Simulation summary

Within PBEsol, CaCuO2 in Cmmm (at 12 GPa) is found to have a density of electronic states g(E) within roughly 0.2 eV on either side of the Fermi level of 0.260 states/eV per atom. Ga2AlAs3 in I-4m2 was studied in GFN1-xTB (tight binding), where its mean atomic volume equals 23.2 Å³/atom. Within r2SCAN, Sn8Bi2AsP3 in Pm is found to have a mean atomic volume of 26.2 Å³/atom. KIn3Sb2Te2 in P-4m2 was studied in SCAN+rVV10 (remark: doubtful: the gap is so narrow that the bands may be inverted), where its m_e* equals 0.05 m_e. Within HSE06+D3, C7H9NO2S in P1 (at 2 GPa) (remark: doubtful) is found to have a harmonic mean of the directional hole effective masses of 2.246 m_e. orthorhombic TaCu6Al5 in #65 (biaxially strained by +2.4% in the (001) plane) was studied in PBEsol, where its mean atomic volume equals 13.4 Å³/atom. inverse perovskite Sr3GeO in #62 (under 6 GPa) was studied in r2SCAN, where its index of refraction n for 193 nm light equals 1.285 and its 193 nm extinction coefficient equals 1.381. Within r²SCAN+rVV10, monoclinic bismuth disulfide in #12 is found to have a theoretical lowest direct bandgap of 1.239 eV. Cu2CdPbSeS3 in P1 was studied in SevenNet-l3i5 (machine-learned potential) (remark: without LO-TO splitting), where its maximum zone-center phonon frequency (no LO-TO splitting) equals 274 cm-1. Ba2Pd2TeSeO12 in C2 (on the lattice of Ca2Pd2TeSeO12) was studied in HSE06, where its theoretical lowest direct bandgap equals 3.430 eV and its harmonic mean of the directional hole effective masses equals 1.786 m_e. tetragonal Co4Au5 in #139 (NM calculation) was studied in LDA (remark: doubtful: it includes the strain energy of another functional's geometry), where its energy relative to the ferromagnetically initialized state equals 322.2 meV per Co atom. cubic Yb3InC in #221 (ε_[111] = -1%, uniaxial) was studied in WC (remark: doubtful: differences from other cells or methods may come from unequal k-meshes, smearings or other settings), where its density of electronic states g(E) within roughly 0.2 eV on either side of the Fermi level equals 2.796 states/eV per atom. Within PBEsol+SOC, hexagonal Ba2AgNiSb2 in #187 is found to have a density of electronic states g(E) within roughly 0.2 eV on either side of the Fermi level of 0.629 states/eV per atom, a highest spin magnetic moment among all atomic sites of 0.184 μ_B and a highest atom-resolved orbital moment m_L in absolute value of 0.033 μ_B. rhombohedral Cd5Zn2Se2Te5 in #160 (ε_[0001] = +2.4%, uniaxial) was studied in HSE06, where its theoretical lowest direct bandgap equals 0.934 eV. Ca2Cd3Cu2 in C2/m was studied in AM05, where its density of electronic states g(E) within roughly 0.2 eV on either side of the Fermi level equals 0.473 states/eV per atom. Within BLYP, tetragonal V2Sn in #139 is found to have a density of electronic states g(E) within roughly 0.2 eV on either side of the Fermi level of 0.696 states/eV per atom and an average electron speed at the Fermi level of 3.098 10⁵ m/s.